Computed values

## Cd$_2$Hg$_3$ZnTe$_6$ (P3m1, trigonal), neutral V$_{\mathrm{Hg}}$ center (site 3 of 3), 36-atom cell, from the pure elements
DFT (PBEsol) results
remark: doubtful
formation energy E$_f$: 1.50 eV

## β-NaS, neutral V$_{\mathrm{S}}$ center, 32-atom cell, Na-rich
r2SCAN meta-GGA results
formation energy E$_f$: -1.15 eV

## Sn$_3$GeO$_8$ (Immm, orthorhombic), neutral Ge$_{\mathrm{Sn}}$ center (site 2 of 2), 24-atom cell, from the pure elements
LAK results
remark: doubtful: it includes the strain energy of another functional's geometry
formation energy E$_f$: 0.83 eV

## In$_2$AlAs$_2$Sb (P3m1, trigonal), neutral V$_{\mathrm{Sb}}$ center, 24-atom cell, from the pure elements
SevenNet-0+D3(BJ) (machine-learned potential) results
formation energy E$_f$: 1.00 eV

## Mg$_4$SSe$_3$ (R3m, rhombohedral), neutral V$_{\mathrm{S}}$ center, 32-atom cell, from the pure elements
revPBE results
remark: doubtful: it includes the strain energy of another functional's geometry
formation energy E$_f$: 3.89 eV

## Al$_5$N$_2$PAs$_2$ (R3m, rhombohedral), neutral V$_{\mathrm{Al}}$ center (site 5 of 5), 30-atom cell, from the pure elements
r2SCAN meta-GGA results
remark: doubtful: it includes the strain energy of another functional's geometry
formation energy E$_f$: 3.38 eV

## GaAlO$_3$ (Cm, monoclinic), neutral Al$_{\mathrm{Ga}}$ center (4-fold site), 30-atom cell, from the pure elements
DFT (PBE) results
formation energy E$_f$: -2.93 eV

## GeSi$_2$N$_4$ (Pm, monoclinic), neutral V$_{\mathrm{Ge}}$ center (site 1 of 2), 28-atom cell, from the pure elements
DFT (PBEsol) results
remark: doubtful: it includes the strain energy of another functional's geometry
formation energy E$_f$: 9.45 eV

## WSSe (P$\bar{6}$m2, hexagonal), neutral V$_{\mathrm{S}}$ center (site 1 of 2), 48-atom cell, from the pure elements
r²SCAN+D3(BJ) results
formation energy E$_f$: 3.78 eV

## K2Be2AsP (P-6m2), neutral Be vacancy (next to 3 P), 24-atom cell, from the pure elements
TPSS results
remark: doubtful: it includes the strain energy of another functional's geometry
formation energy E$_f$: 2.08 eV

## Mn$_6$SnBi (P$\bar{6}$m2, hexagonal), neutral V$_{\mathrm{Mn}}$ center (12-fold site), 24-atom cell, from the pure elements
PET-OMat-S (machine-learned potential) results
formation energy E$_f$: 0.98 eV

## WRuIr$_2$O$_8$ (Cmmm, orthorhombic), neutral O$_{\mathrm{i}}$ center, 24-atom cell, from the pure elements
DFT-LDA results
remark: doubtful: it includes the strain energy of another functional's geometry
formation energy E$_f$: 1.77 eV